Relaxed structures from a DFT study of a C vacancy near the interface of SiO2 on 4H-SiC(1-100)

They can include metastable forms and reference structures, such as a clean host or a free molecule. Learned potentials proposed many of the starting structures, and made any amorphous part.

A periodic cell (C79H4O69Si112, charge -3, net moment 1 μB), relaxed in r2SCAN:
264
Lattice="12.3112 0 0 0 10.0772 0 -0.1149 0.7693 25.09" pbc="T T T"
Si 4.483 5.275 0.146
C 4.572 7.188 0.145
Si 7.591 5.131 0.175
C 7.728 7.042 0.206
C 1.455 7.168 0.249
H 3.012 10.03 0.174
Si 1.411 5.272 0.343
C 10.706 7.002 0.422
Si 10.642 5.113 0.461
C 6.004 4.565 0.951
Si 6.082 2.689 1.111
Si 3.005 2.782 1.131
C 9.04 4.492 1.146
Si 3.033 7.758 1.139
Si 6.135 7.774 1.052
C 6.142 9.647 1.139
Si 12.254 2.635 1.187
Si 9.148 2.681 1.216
C 12.244 4.515 1.212
C 2.994 4.674 1.173
Si 12.241 7.736 1.218
C 3.023 9.628 1.196
C 9.173 9.602 1.189
C 12.214 9.617 1.211
Si 9.167 7.688 1.264
Si 4.581 0.207 2.018
C 7.606 2.022 2.012
C 1.51 2.08 2.035
C 4.538 2.105 1.988
Si 1.481 0.187 2.053
Si 7.646 0.166 2.081
Si 10.692 0.16 2.118
C 10.712 2.059 2.09
Si 6.2 5.266 2.771
C 6.105 7.176 2.834
Si 3.057 5.255 2.945
C 3.038 7.144 2.92
Si 12.206 5.174 2.995
C 9.132 7.051 2.999
C 12.259 7.08 2.966
Si 8.609 4.967 3.246
Si 7.782 2.751 3.749
Si 1.52 2.712 3.824
Si 4.612 2.743 3.782
C 1.512 4.599 3.842
C 4.638 4.626 3.771
Si 1.493 7.739 3.828
Si 10.685 7.674 3.844
Si 4.597 7.779 3.769
Si 7.646 7.75 3.825
C 1.501 9.631 3.827
C 7.662 9.638 3.849
C 4.597 9.67 3.801
Si 10.739 2.707 3.861
C 10.682 4.557 3.88
C 10.731 9.582 3.864
Si 3.058 0.204 4.695
Si 6.142 0.234 4.695
Si 9.214 0.165 4.747
Si 12.273 0.174 4.725
C -0.009 2.067 4.718
C 3.071 2.101 4.69
C 6.17 2.142 4.656
C 9.241 2.025 4.75
Si 4.648 5.25 5.549
Si 7.807 5.295 5.539
Si 1.529 5.229 5.615
Si 10.754 5.205 5.612
C 1.523 7.125 5.614
C 4.617 7.15 5.565
C 10.751 7.105 5.635
C 7.678 7.19 5.634
Si 6.172 2.743 6.425
C 6.191 4.626 6.418
Si -0.011 2.71 6.485
Si 3.073 2.724 6.46
Si 9.233 2.713 6.494
C -0.003 4.598 6.52
C 3.096 4.614 6.48
Si -0.024 7.743 6.505
Si 3.074 7.758 6.474
Si 6.154 7.784 6.479
Si 9.217 7.761 6.513
C -0.017 9.631 6.505
C 3.067 9.648 6.475
C 9.235 9.638 6.526
C 6.142 9.672 6.477
C 9.263 4.597 6.56
C 4.624 2.108 7.315
Si 4.609 10.29 7.343
C 1.527 2.085 7.361
C 7.685 2.093 7.361
C 10.778 2.095 7.412
Si 1.526 10.261 7.369
Si 7.69 10.273 7.37
Si 10.768 10.277 7.398
Si 6.168 5.248 8.198
Si -0.021 5.232 8.289
Si 3.091 5.239 8.264
Si 9.247 5.237 8.29
C -0.02 7.124 8.301
C 3.085 7.132 8.269
C 6.16 7.139 8.251
C 9.234 7.128 8.295
Si 1.516 2.707 9.124
Si 4.625 2.724 9.067
Si 7.687 2.722 9.12
C 7.679 4.611 9.111
Si 1.535 7.758 9.141
Si 4.643 7.751 9.136
Si 7.695 7.767 9.146
C 4.617 9.638 9.123
Si 10.779 2.728 9.188
C 1.528 4.599 9.154
C 4.647 4.61 9.153
C 10.767 4.616 9.245
Si 10.754 7.761 9.19
C 1.524 9.638 9.157
C 7.701 9.648 9.151
C 10.78 9.651 9.19
C 3.084 2.062 9.914
C 6.132 2.085 9.965
C 9.221 2.096 10.031
Si 3.074 10.244 10.009
Si 6.159 10.278 10
C 0.013 2.11 10.115
Si 0.011 10.283 10.091
Si 9.229 10.292 10.052
Si 7.671 5.25 10.847
Si 1.516 5.247 10.911
C 1.545 7.137 10.937
C 4.685 7.124 10.928
C 7.703 7.148 10.949
Si 4.678 5.232 10.962
Si 10.748 5.266 11.029
C 10.738 7.158 11.009
Si 3.064 2.708 11.604
Si 6.091 2.685 11.709
C 3.067 4.598 11.747
Si 9.23 2.695 11.796
C 9.146 4.575 11.79
Si 3.14 7.709 11.774
Si -0.007 7.775 11.812
Si 6.189 7.816 11.829
C 3.102 9.576 11.801
C 6.155 9.683 11.772
C 9.246 9.7 11.846
Si 0.012 2.757 11.92
C 6.228 4.561 11.865
C -0.011 4.655 11.939
Si 9.205 7.828 11.879
C 0.001 9.632 11.893
C 1.636 2.056 12.641
C 4.54 2.095 12.598
C 7.624 2.124 12.632
C 10.76 2.091 12.72
Si 1.589 10.24 12.657
Si 4.616 10.275 12.656
Si 7.669 10.344 12.652
Si 10.782 10.291 12.781
O 8.716 4.954 13.168
O 3.305 6.934 13.239
O -0.032 7.112 13.325
Si 3.019 5.341 13.445
Si 7.17 4.454 13.517
O 6.404 7.502 13.47
O 9.002 7.572 13.524
Si 0.121 5.512 13.605
H 10.694 2.48 13.745
O 7.327 2.848 13.901
O 2.142 2.532 13.96
Si 3.784 2.779 14.115
H 4.65 9.844 14.073
O 1.596 5.254 14.211
O 1.731 9.737 14.211
O 7.635 9.737 14.188
O 4.026 4.409 14.339
Si 7.677 8.11 14.324
O 10.833 9.847 14.376
O 11.412 5.096 14.799
O 6.662 5.128 14.873
O 4.212 2.087 15.496
Si 1.767 9.021 15.641
O 2.801 7.763 15.736
O 7.665 7.825 15.929
Si 11.198 9.419 15.887
O 0.249 8.531 15.97
Si 11.334 4.692 16.354
Si 6.106 5.175 16.377
O 11.018 3.105 16.458
O 5.077 6.429 16.463
O 9.973 8.683 16.618
O 2.282 10.118 16.741
O 11.525 0.62 16.811
Si 3.986 7.545 16.828
Si 4.19 2.853 16.914
O 5.474 3.808 16.977
O 2.942 3.868 17.095
O 0.436 4.941 17.15
O 10.111 5.462 17.061
O 4.623 9.043 17.109
Si 8.515 8.358 17.234
O 7.403 5.288 17.292
Si 11.689 2.041 17.475
O 0.925 2.436 17.735
Si 3.578 10.167 17.721
Si 1.524 3.94 17.844
O 4.163 1.591 17.943
Si 8.799 5.542 18.008
O 7.779 9.642 17.96
O 3.234 7.119 18.207
O 8.69 7.151 18.344
O 11.005 2.139 18.928
O 8.913 4.359 19.13
O 3.158 9.609 19.187
O 1.804 4.35 19.378
Si 8.002 10.208 19.502
Si 3.313 8.027 19.553
O 9.572 9.8 19.645
O 7.87 1.797 19.757
O 4.803 7.793 20.117
Si 8.542 3.258 20.304
O 11.684 8.175 20.332
Si 11.253 2.16 20.532
O 2.064 7.609 20.459
O 6.982 9.334 20.464
Si 10.656 9.374 20.768
Si 1.175 4.354 20.872
O 11.525 0.647 21.044
O 0.167 3.096 20.985
O 0.355 5.751 21.033
O 9.876 2.785 21.096
Si 0.59 7.357 21.075
Si 6.085 8.074 21.067
O 6.921 6.688 21.189
O 7.75 4.199 21.385
O 2.383 4.148 21.947
O 9.68 8.96 21.966
Si 7.78 5.664 22.141
O 9.227 6.43 22.304
O 5.443 8.323 22.513
O 0.593 7.907 22.571
Si 9.364 7.867 23.098
O 2.902 8.957 23.109
Si 2.671 4.518 23.508
Si 4.441 8.92 23.625
O 3.995 5.464 23.703
O 7.269 5.48 23.659
Si 1.377 8.782 23.675
O 0.744 10.296 23.692
O 4.955 10.48 23.709
O 10.479 0.821 23.893
O 7.632 0.875 23.853
O 1.365 5.397 23.919
O 7.975 8.217 23.892
H 10.615 5.499 24.123
O 10.628 8.077 24.082
Si 11.955 1.016 24.595
Si 6.156 1.107 24.552
Si 9.055 1.159 24.626
O 2.829 3.264 24.559
O 5.926 2.715 24.71
O 12.191 2.634 24.783
O 9.1 2.779 24.804

A periodic cell (C79H4O69Si112, charge -3, net moment 1 μB), relaxed in r2SCAN:
264
Lattice="12.3112 0 0 0 10.0772 0 -0.1149 0.7693 25.09" pbc="T T T"
Si 7.621 5.161 0.207
Si 4.532 5.28 0.173
C 7.756 7.072 0.215
C 1.484 7.188 0.245
C 4.601 7.2 0.157
H 3.033 10.039 0.182
Si 1.457 5.292 0.332
Si 10.704 5.151 0.408
C 10.738 7.043 0.385
C 6.048 4.575 0.982
Si 6.106 2.712 1.145
Si 3.029 2.79 1.136
C 9.123 4.552 1.147
Si 3.06 7.766 1.144
Si 6.163 7.773 1.084
Si 12.275 2.661 1.181
C 12.284 4.544 1.189
C 3.024 4.681 1.175
Si 9.211 7.763 1.224
Si 12.27 7.763 1.203
C 3.04 9.636 1.204
C 12.229 9.644 1.206
C 6.168 9.661 1.169
C 9.186 9.665 1.192
Si 9.153 2.726 1.262
Si 4.598 0.211 2.032
C 1.522 2.094 2.035
C 4.548 2.108 2.005
Si 1.497 0.202 2.052
Si 7.66 0.226 2.118
Si 10.71 0.197 2.116
C 7.618 2.102 2.085
C 10.732 2.09 2.087
Si 6.293 5.144 2.893
C 3.056 7.138 2.919
C 6.147 7.126 2.851
Si 3.075 5.249 2.951
Si 12.256 5.198 2.972
C 9.217 7.143 2.95
C 12.29 7.103 2.952
Si 8.932 5.204 3.105
Si 1.513 2.717 3.824
Si 4.589 2.726 3.805
C 1.52 4.603 3.838
C 4.601 4.605 3.794
C 10.729 4.595 3.834
Si 1.517 7.745 3.821
Si 4.625 7.743 3.766
Si 7.669 7.735 3.815
Si 10.734 7.731 3.829
C 1.503 9.636 3.828
C 4.594 9.635 3.805
Si 10.719 2.727 3.853
Si 7.613 2.936 3.881
C 7.667 9.633 3.857
C 10.741 9.624 3.866
Si 3.059 0.19 4.692
Si 6.127 0.2 4.704
Si 9.199 0.203 4.733
Si 12.277 0.193 4.72
C 3.043 2.084 4.701
C 6.087 2.058 4.703
C 9.21 2.069 4.733
C 12.287 2.085 4.716
Si 7.764 5.103 5.349
Si 1.521 5.221 5.609
Si 4.63 5.218 5.56
Si 10.737 5.212 5.591
C 1.521 7.119 5.611
C 4.61 7.12 5.57
C 7.677 7.111 5.591
C 10.752 7.111 5.614
Si 6.133 2.72 6.432
C 6.142 4.592 6.449
Si -0.029 2.709 6.481
Si 3.056 2.708 6.463
Si 9.218 2.713 6.474
C -0.021 4.596 6.508
C 3.069 4.596 6.493
C 9.249 4.582 6.519
Si 3.078 7.737 6.465
Si 6.166 7.728 6.453
Si 9.191 7.727 6.472
Si 12.28 7.737 6.488
C -0.023 9.626 6.502
C 3.055 9.627 6.481
C 6.136 9.623 6.485
C 9.221 9.624 6.511
C 4.595 2.076 7.336
Si 4.603 10.262 7.339
C 1.507 2.077 7.364
C 7.67 2.077 7.353
C 10.765 2.081 7.41
Si 1.515 10.26 7.362
Si 7.677 10.261 7.353
Si 10.752 10.265 7.382
Si 6.148 5.218 8.186
Si 9.219 5.22 8.243
C 6.154 7.11 8.248
Si 3.073 5.217 8.266
Si 12.271 5.22 8.275
C -0.028 7.115 8.293
C 3.072 7.114 8.271
C 9.22 7.114 8.276
Si 1.498 2.695 9.12
Si 4.604 2.706 9.068
Si 7.672 2.706 9.101
C 7.666 4.59 9.101
Si 1.524 7.738 9.141
Si 4.637 7.726 9.127
Si 7.684 7.742 9.134
C 4.604 9.611 9.125
C 7.687 9.63 9.149
Si 10.761 2.713 9.177
C 1.504 4.585 9.157
C 4.624 4.592 9.172
C 10.743 4.603 9.231
Si 10.735 7.743 9.171
C 1.51 9.625 9.159
C 10.765 9.632 9.181
C 3.062 2.044 9.921
C 6.118 2.066 9.963
C 9.203 2.076 10.026
Si 3.071 10.224 9.997
Si 6.138 10.26 9.983
Si 9.223 10.271 10.034
C -0.003 2.094 10.118
Si -0.016 10.268 10.072
Si 7.658 5.23 10.831
Si 1.496 5.231 10.909
C 1.529 7.123 10.937
C 4.672 7.11 10.934
C 7.689 7.13 10.943
Si 4.659 5.215 10.965
Si 10.729 5.253 11.013
C 10.723 7.147 11.002
Si 3.044 2.697 11.606
Si 6.078 2.674 11.7
Si 9.216 2.685 11.784
C 3.044 4.584 11.754
C 9.13 4.562 11.78
Si 3.12 7.692 11.77
Si -0.02 7.759 11.805
Si 6.182 7.796 11.824
C 3.082 9.564 11.799
C 6.146 9.672 11.767
C 9.228 9.689 11.841
Si -0.006 2.751 11.92
C 6.216 4.546 11.862
C -0.033 4.646 11.938
Si 9.184 7.811 11.869
C -0.012 9.622 11.886
C 4.526 2.087 12.595
C 7.611 2.115 12.634
Si 4.6 10.273 12.647
C 1.62 2.047 12.652
C 10.742 2.085 12.718
Si 1.575 10.221 12.675
Si 7.656 10.327 12.666
Si 10.767 10.289 12.779
O 8.707 4.938 13.161
O 3.285 6.925 13.239
O -0.053 7.106 13.321
Si 2.997 5.331 13.446
Si 7.16 4.442 13.509
O 6.388 7.496 13.469
O 8.985 7.563 13.517
Si 0.098 5.505 13.606
H 10.671 2.475 13.742
O 7.318 2.832 13.895
O 2.131 2.51 13.962
Si 3.774 2.772 14.117
H 4.631 9.824 14.057
O 1.574 5.245 14.21
O 1.718 9.726 14.223
O 7.619 9.724 14.194
O 4.006 4.4 14.339
Si 7.664 8.094 14.328
O 10.826 9.83 14.367
O 11.395 5.098 14.805
O 6.651 5.115 14.863
O 4.205 2.082 15.495
O 2.797 7.752 15.742
Si 1.761 9.008 15.656
O 7.658 7.818 15.931
Si 11.19 9.416 15.887
O 0.24 8.525 15.975
Si 11.337 4.693 16.363
Si 6.111 5.167 16.374
O 11.02 3.106 16.459
O 5.081 6.422 16.456
O 9.963 8.682 16.614
O 2.282 10.108 16.747
O 11.521 0.624 16.798
Si 3.991 7.538 16.829
Si 4.194 2.849 16.916
O 5.482 3.798 16.97
O 2.951 3.869 17.099
O 0.446 4.939 17.145
O 10.124 5.465 17.083
O 4.627 9.039 17.094
Si 8.508 8.358 17.239
O 7.419 5.278 17.272
Si 11.696 2.042 17.474
O 0.935 2.433 17.719
Si 3.586 10.159 17.721
Si 1.53 3.938 17.848
O 4.169 1.584 17.939
Si 8.8 5.539 18.015
O 7.778 9.644 17.962
O 3.252 7.114 18.211
O 8.679 7.149 18.345
O 11.025 2.149 18.929
O 8.905 4.358 19.136
O 3.178 9.602 19.187
O 1.808 4.347 19.38
Si 8.017 10.208 19.507
Si 3.333 8.021 19.561
O 9.592 9.801 19.622
O 7.884 1.796 19.771
O 4.823 7.788 20.12
Si 8.552 3.26 20.321
O 11.695 8.173 20.338
Si 11.274 2.167 20.537
O 2.078 7.606 20.455
O 7.002 9.327 20.465
Si 10.669 9.38 20.759
Si 1.198 4.358 20.886
O 11.542 0.65 21.033
O 0.189 3.099 20.995
O 0.374 5.754 21.044
O 9.896 2.792 21.097
Si 0.606 7.361 21.083
Si 6.101 8.072 21.08
O 6.928 6.683 21.211
O 7.774 4.204 21.407
O 2.416 4.158 21.948
O 9.673 8.988 21.947
Si 7.806 5.673 22.164
O 9.247 6.456 22.293
O 5.455 8.34 22.516
O 0.623 7.927 22.57
Si 9.376 7.897 23.087
O 2.928 8.985 23.116
Si 2.716 4.531 23.513
Si 4.466 8.935 23.643
O 4.045 5.465 23.72
O 7.327 5.492 23.69
Si 1.402 8.807 23.677
O 0.749 10.315 23.688
O 4.982 10.492 23.729
O 7.649 0.908 23.864
O 10.484 0.881 23.897
O 1.413 5.426 23.905
O 7.99 8.233 23.889
O 10.657 8.124 24.046
H 10.69 5.533 24.072
Si 11.967 1.046 24.592
Si 6.175 1.122 24.581
Si 9.062 1.226 24.638
O 2.847 3.272 24.561
O 5.941 2.726 24.743
O -0.1 2.663 24.778
O 9.083 2.843 24.833

A periodic cell (C79H4O69Si112, charge -2), relaxed in r2SCAN:
264
Lattice="12.3112 0 0 0 10.0772 0 -0.1149 0.7693 25.09" pbc="T T T"
Si 4.489 5.273 0.142
C 4.578 7.187 0.145
Si 7.597 5.129 0.174
C 7.735 7.041 0.205
C 1.462 7.166 0.248
H 3.021 10.028 0.175
Si 1.418 5.271 0.339
C 10.713 7 0.422
Si 10.646 5.112 0.465
C 6.01 4.565 0.952
Si 6.142 7.773 1.047
Si 6.088 2.688 1.108
Si 3.012 2.781 1.127
Si 3.039 7.755 1.133
C 6.148 9.646 1.14
Si 12.261 2.633 1.183
Si 9.155 2.679 1.215
C 9.044 4.492 1.161
C 12.251 4.513 1.211
C 3.001 4.673 1.174
Si 12.25 7.734 1.213
C 3.03 9.626 1.198
C 9.18 9.602 1.19
C 12.221 9.616 1.211
Si 9.174 7.687 1.26
Si 1.488 0.186 2.048
Si 4.588 0.208 2.015
C 7.614 2.02 2.012
C 1.517 2.079 2.035
C 4.545 2.105 1.988
Si 7.653 0.164 2.077
Si 10.7 0.16 2.114
C 10.719 2.058 2.09
Si 6.206 5.265 2.766
C 6.113 7.175 2.834
Si 3.063 5.254 2.941
C 3.045 7.143 2.92
Si 12.212 5.172 2.991
C 9.139 7.05 2.999
C 12.266 7.079 2.966
Si 8.616 4.968 3.233
Si 7.788 2.748 3.744
Si 1.526 2.711 3.82
Si 4.619 2.742 3.776
C 1.518 4.598 3.844
C 4.646 4.625 3.772
Si 1.501 7.737 3.824
Si 7.653 7.748 3.82
Si 10.693 7.672 3.84
Si 4.604 7.777 3.765
C 1.507 9.629 3.827
C 7.669 9.636 3.849
C 4.603 9.67 3.804
Si 10.747 2.706 3.856
C 10.687 4.556 3.879
C 10.738 9.582 3.865
Si 3.061 0.203 4.689
Si 6.152 0.233 4.689
Si 9.219 0.164 4.741
Si 12.281 0.172 4.719
C 9.248 2.023 4.75
C -0.003 2.065 4.718
C 3.078 2.099 4.69
C 6.178 2.142 4.654
Si 4.655 5.248 5.544
Si 7.813 5.294 5.535
Si 1.535 5.227 5.612
Si 10.759 5.202 5.608
C 1.53 7.124 5.616
C 4.625 7.147 5.565
C 10.757 7.103 5.635
C 7.686 7.189 5.635
Si 6.179 2.743 6.419
C 6.198 4.624 6.418
Si -0.005 2.711 6.48
Si 3.08 2.725 6.455
Si 9.241 2.713 6.489
C 0.003 4.598 6.52
C 3.103 4.614 6.481
Si -0.02 7.739 6.499
Si 3.084 7.753 6.468
Si 6.159 7.78 6.473
Si 9.227 7.757 6.507
C -0.01 9.629 6.507
C 3.07 9.646 6.478
C 9.239 9.636 6.527
C 6.148 9.67 6.477
C 9.27 4.596 6.559
C 4.63 2.106 7.313
Si 4.615 10.288 7.34
C 1.534 2.089 7.359
C 7.692 2.095 7.358
C 10.786 2.095 7.413
Si 1.53 10.271 7.364
Si 7.694 10.28 7.364
Si 10.775 10.277 7.395
Si 6.174 5.244 8.195
C 6.168 7.137 8.25
Si -0.015 5.23 8.286
Si 3.094 5.235 8.263
Si 9.251 5.233 8.287
C -0.011 7.124 8.301
C 3.089 7.131 8.269
C 9.239 7.127 8.294
Si 1.522 2.708 9.119
Si 4.63 2.722 9.062
Si 7.692 2.723 9.114
C 7.684 4.609 9.111
Si 4.648 7.746 9.134
Si 1.541 7.752 9.148
Si 7.702 7.76 9.149
C 4.622 9.632 9.12
Si 10.784 2.725 9.188
C 1.532 4.598 9.155
C 4.651 4.61 9.155
C 10.77 4.614 9.248
Si 10.758 7.756 9.189
C 1.529 9.639 9.158
C 7.704 9.647 9.151
C 10.783 9.646 9.187
C 3.089 2.06 9.912
C 6.138 2.083 9.962
C 9.224 2.091 10.03
Si 3.089 10.24 10
Si 6.154 10.277 9.99
Si 9.241 10.285 10.043
C 0.021 2.107 10.116
Si 0.005 10.281 10.08
Si 7.675 5.246 10.847
Si 1.519 5.244 10.913
C 1.548 7.136 10.938
C 4.69 7.126 10.932
C 7.706 7.145 10.948
Si 4.681 5.232 10.965
Si 10.753 5.266 11.032
C 10.742 7.16 11.012
Si 3.068 2.71 11.604
Si 6.096 2.687 11.707
C 3.07 4.598 11.748
Si 9.236 2.699 11.795
C 9.149 4.575 11.79
Si 3.138 7.706 11.774
Si 0.001 7.772 11.815
Si 6.198 7.811 11.83
C 3.101 9.579 11.797
C 6.163 9.686 11.767
C 9.244 9.703 11.843
Si 0.016 2.763 11.924
C 6.233 4.561 11.865
C -0.007 4.658 11.941
Si 9.202 7.825 11.878
C 0.008 9.635 11.887
C 1.642 2.06 12.647
C 4.545 2.099 12.594
C 7.629 2.127 12.637
C 10.764 2.097 12.72
Si 1.594 10.234 12.68
Si 4.617 10.286 12.651
Si 7.673 10.339 12.673
Si 10.786 10.301 12.783
O 8.719 4.951 13.167
O 3.31 6.936 13.237
O -0.029 7.115 13.325
Si 3.023 5.342 13.448
Si 7.173 4.455 13.523
O 6.401 7.505 13.468
O 8.997 7.573 13.519
Si 0.122 5.514 13.614
H 10.696 2.485 13.745
O 7.329 2.843 13.895
O 2.151 2.526 13.955
Si 3.794 2.78 14.121
H 4.648 9.834 14.059
O 1.6 5.254 14.208
O 1.733 9.737 14.222
O 7.631 9.731 14.196
O 4.033 4.408 14.335
Si 7.675 8.101 14.335
O 10.834 9.831 14.362
O 11.412 5.097 14.799
O 6.666 5.124 14.875
O 4.219 2.084 15.495
O 2.803 7.758 15.735
Si 1.767 9.013 15.657
O 7.665 7.818 15.933
Si 11.198 9.415 15.885
O 0.247 8.523 15.963
Si 11.338 4.692 16.358
Si 6.111 5.173 16.385
O 11.021 3.105 16.453
O 5.078 6.425 16.456
O 9.969 8.686 16.61
O 2.282 10.112 16.749
O 11.534 0.625 16.785
Si 3.989 7.541 16.832
Si 4.195 2.849 16.919
O 5.481 3.801 16.972
O 2.947 3.864 17.086
O 0.444 4.941 17.142
O 10.115 5.463 17.062
O 4.625 9.04 17.103
Si 8.517 8.357 17.242
O 7.409 5.289 17.293
Si 11.694 2.039 17.47
O 0.929 2.436 17.727
Si 3.582 10.16 17.728
Si 1.53 3.939 17.842
O 4.167 1.585 17.942
Si 8.805 5.539 18.014
O 7.78 9.64 17.96
O 3.239 7.115 18.208
O 8.695 7.149 18.346
O 11.009 2.125 18.92
O 8.918 4.354 19.131
O 3.167 9.6 19.192
O 1.813 4.351 19.373
Si 8.007 10.204 19.505
Si 3.32 8.018 19.56
O 9.576 9.79 19.641
O 7.876 1.792 19.76
O 4.81 7.782 20.12
Si 8.55 3.251 20.306
O 11.688 8.166 20.33
Si 11.261 2.151 20.526
O 2.07 7.6 20.462
O 6.988 9.327 20.464
Si 10.662 9.367 20.765
Si 1.182 4.348 20.868
O 0.178 3.087 20.972
O 0.359 5.743 21.034
O 11.532 10.717 21.04
O 9.886 2.779 21.092
Si 0.593 7.349 21.073
Si 6.093 8.067 21.068
O 6.929 6.682 21.195
O 7.761 4.192 21.389
O 2.388 4.143 21.944
O 9.688 8.958 21.967
Si 7.791 5.657 22.142
O 9.236 6.426 22.307
O 5.453 8.321 22.515
O 0.596 7.901 22.57
Si 9.372 7.865 23.096
O 2.908 8.952 23.108
Si 2.678 4.513 23.502
Si 4.448 8.918 23.621
O 4.002 5.46 23.703
O 7.285 5.473 23.664
Si 1.382 8.778 23.669
O 0.752 10.294 23.693
O 4.958 10.479 23.713
O 10.486 0.819 23.894
O 7.639 0.873 23.856
O 1.372 5.393 23.919
O 7.984 8.215 23.896
H 10.603 5.49 24.13
O 10.636 8.074 24.084
Si 6.161 1.105 24.549
Si 11.963 1.014 24.591
Si 9.062 1.159 24.622
O 2.836 3.262 24.559
O 5.932 2.713 24.71
O -0.112 2.632 24.783
O 9.107 2.779 24.804
